Simulation summary

Ca3Sn2GeTe6 (P1) was studied in DFT (PBEsol), where its enthalpy of formation equals -0.93 eV/atom.
VMo5Ge2 (P-4m2) was studied in MS-B86bl, where its enthalpy of formation equals -0.26 eV/atom.
Within r2SCAN meta-GGA, the Lu-Ag-In compound LuAg₂In (Fm3̄m, #225) is found to have an enthalpy of formation of -0.35 eV/atom.
Within LAK, the Ru-Pt-Cu-Al compound RuPtCuAl₃ (I4/mmm, #139) (remark: doubtful: it includes the strain energy of another functional's geometry) is found to have an enthalpy of formation of -0.73 eV/atom.
In₅P₂As₂Sb (I4̄m2, #119) was studied in DFT-LDA (remark: doubtful: it includes the strain energy of another functional's geometry), where its enthalpy of formation equals -0.15 eV/atom.
Within HSE06 hybrid DFT, the Ti-V-W compound TiVW (I4mm, #107) is found to have an enthalpy of formation of 0.04 eV/atom.
the Mg-Cd-Au-Zn compound Mg₂CdAu₃Zn₂ (Immm, #71) was studied in rev-vdW-DF2 (remark: doubtful: it includes the strain energy of another functional's geometry), where its enthalpy of formation equals -0.34 eV/atom.
palladium aluminum selenide (PdAl₂Se₄) (I4̄2m, #121) was studied in r2SCAN meta-GGA, where its enthalpy of formation equals -0.67 eV/atom.
Within r2SCAN meta-GGA, SnZrTiWS₈ (P1̄, #2) is found to have an enthalpy of formation of -1.06 eV/atom.
the Nb-V-Rh compound NbV₂Rh₃ (P4/mmm, #123) was studied in RPA@r2SCAN, where its enthalpy of formation equals -0.42 eV/atom.
Ga₃InSb₃As (Cm, #8) was studied in r2SCAN meta-GGA, where its enthalpy of formation equals -0.24 eV/atom.
KCsAsF₆ (P3m1, #156) was studied in HSE06 hybrid DFT, where its enthalpy of formation equals -2.43 eV/atom.
NaLaOS (P4/nmm, #129) was studied in optB88-vdW, where its enthalpy of formation equals -2.69 eV/atom.
the Nb-Al-Sn compound Nb₆AlSn (Pm3̄, #200) was studied in r2SCAN+SOC, where its enthalpy of formation equals -0.23 eV/atom.
cesium lithium lead fluoride (CsLiPbF₆) (P312, #149) was studied in r2SCAN+rVV10, where its enthalpy of formation equals -2.64 eV/atom.
HfSe₂IBr (C2, #5) was studied in vdW-DF-cx (remark: doubtful: it includes the strain energy of another functional's geometry), where its enthalpy of formation equals -1.19 eV/atom.
Within DFT (PBEsol), In3Ga3Al2Sb8 (R3m) is found to have an enthalpy of formation of -0.08 eV/atom.
Within DFT (PBEsol), tantalum cobalt carbide (Ta₈Co₃C) (P422, #89) is found to have an enthalpy of formation of -0.20 eV/atom.
Within DFT (PBEsol), lanthanum gold telluride (LaAuTe₂) (Pnnm, #58) is found to have an enthalpy of formation of -0.89 eV/atom.
SiGe (Pmma) was studied in r2SCAN meta-GGA, where its enthalpy of formation equals 0.01 eV/atom.
ordered SiSe₁.₅S₀.₅ (Fmm2, #42) was studied in r2SCAN meta-GGA (remark: doubtful: it relaxed to a cell whose proportions differ from the given one's by over 8%), where its enthalpy of formation equals 0.25 eV/atom.
Within DFT (PBEsol), ordered RhCd₀.₅Hg₁.₅ (Cmmm, #65) is found to have an enthalpy of formation of 0.03 eV/atom.
Within r2SCAN meta-GGA, SnTa₄C₂P (P6̄m2, #187) is found to have an enthalpy of formation of -0.64 eV/atom.
Within r2SCAN meta-GGA, VAlO2 (R-3m) (remark: doubtful: the cells may be in different spin or electronic states, so their differences needn't come from the stated change) is found to have an enthalpy of formation of -2.08 eV/atom.
the Ba-Ir-Ru compound BaIr₂Ru (R3m, #160) was studied in MACE-MPA-0 (machine-learned potential), where its enthalpy of formation equals 0.09 eV/atom.
calcium lanthanum ruthenium phosphide (CaLaRu₄P₄) (Cmmm, #65) was studied in HSE06 hybrid DFT, where its enthalpy of formation equals -1.16 eV/atom.
strontium ruthenium copper silicide (Sr₂RuCuSi₂) (P4̄m2, #115) was studied in DFT (PBEsol), where its enthalpy of formation equals -0.42 eV/atom.
CdSn4Te5 (I4/mmm) was studied in rMS-RPBEl, where its enthalpy of formation equals -0.26 eV/atom.
In2Ni2Te (P-6m2) was studied in DFT-LDA, where its enthalpy of formation equals 0.02 eV/atom.
Within r2SCAN meta-GGA, LiMgBO3 (P-1) is found to have an enthalpy of formation of -2.71 eV/atom.
titanium nickel germanide (TiNiGe) (P6̄2m, #189) was studied in HSE06 hybrid DFT (remark: doubtful: it includes the strain energy of another functional's geometry), where its enthalpy of formation equals -0.69 eV/atom.
Within PET-MAD-S 1.6+D3(BJ) (machine-learned potential), FrNaHgS2 (I-4m2) is found to have an enthalpy of formation of -1.01 eV/atom.